r2SCAN predicts that Zn3HgBeSe5 in No. 21 (C2 ordering, 40% unlike pairs) (remark: doubtful: a label or description may not fit the structure that was computed) has an energy difference ΔE with respect to the Imm2 arrangement having 40% dissimilar-atom pairs of 2.519 meV/atom.